Calculated properties

Compound	Space group	Case	Method	Remark	Surface formation energy [J/m^2]
Pd₅Sn₂	Ibam, #72	(110) surface, 11.5 Å thick layer	DFT-HSE06	doubtful: it includes the strain energy of another functional's geometry	1.1
Mo₂Ta₃W₄	P-3m1, #164	(0001) surface, 16.5 Å thick layer	DFT-PBEsol	-	3.6
Hf2Au3Cu	P4mm	(110) surface, 9.8 Å film	PET-MAD-S 1.6 (machine-learned potential)	-	1.4
ordered PbSe₀.₄Te₀.₆	Immm, #71	(100) surface, 6.7 Å thick layer	WC	doubtful: it includes the strain energy of another functional's geometry	0.5
AuCuInPt	I-4m2, #119	(100) surface, 4.0 Å thick layer	DFT-HSE06	doubtful: it includes the strain energy of another functional's geometry	1.1
HgS₃Sn₂	I4/mmm, #139	(100) surface, 3.9 Å thick layer	r2SCAN+SOC	doubtful: it includes the strain energy of another functional's geometry	0.1
AgLa₂Si₂	C2/m, #12	(010) surface, 4.4 Å thick layer	DFT-PBEsol	-	1.2
AgGeSc	P-6m2, #187	(11-20) surface, 6.5 Å thick layer	optPBE-vdW	doubtful: it includes the strain energy of another functional's geometry	1.2
Na3LaCl6	R-3	(11-20) surface, 14.0 Å film	r2SCAN+D3(BJ)	-	0.4
Co₅IrNi	I4mm, #107	(100) surface, 3.8 Å thick layer	DFT-PBEsol	-	2.8
Cu₂La₃Sn₂	Immm, #71	(100) surface, 10.9 Å thick layer	r2SCAN+D3(BJ)-ATM	doubtful: it includes the strain energy of another functional's geometry	1.3
Zr2TaC2N	P3m1	(11-20) surface, 4.8 Å film	DFT-PBEsol	-	3.4
BaGeO₆Os	P312, #149	(11-20) surface, 5.2 Å thick layer	r2SCAN+rVV10	doubtful: it includes the strain energy of another functional's geometry	0.5
ScPo (scandium polonide)	P6₃/mmc, #194	(11-20) surface, 4.0 Å thick layer	PET-MAD-S 1.6 (machine-learned potential)	-	0.4
Ni₃PtSc₄	R-3m, #166	(11-20) surface, 6.7 Å thick layer	DFT-r2SCAN	-	1.4
Heusler Cu₂InY	Fm-3m, #225	(110) surface, 4.6 Å thick layer	DFT (LDA)	doubtful: it includes the strain energy of another functional's geometry	1.7